Simulation summary

compound; space group; case; method; defect formation energy [eV]
MnCeSi; P4/nmm, No. 129; neutral Mn-on-Si antisite defect (Mn_Si), vs. pure elements, 24 atoms/cell; PBEsol; 2.37